Computed values

Sr2Ni3CuSi2 (No. 156) by r²SCAN -> ε′(633 nm) -2.7, dielectric loss factor ε″ at 633 nm wavelength 10
vanadyl phosphate (No. 14) by r²SCAN -> conduction-band effective mass 2.60 m_0
SrGd2PdO5 (P4/mbm) by r²SCAN -> average net Bader charge per Sr atom 1.62 e, average net Bader charge per Gd atom 2.10 e, average net Bader charge per Pd atom 0.73 e, average net Bader charge per O atom -1.31 e
monoclinic wolframite-type CuWO4 (P2/c) by r2SCAN shifted to the HSE06 gap -> index of refraction at 589 nm for light polarized 3° from the c-axis 2.27, index of refraction along b at a wavelength of 589 nm 2.36, refractive index nearly perpendicular to (100) at a wavelength of 589 nm 2.52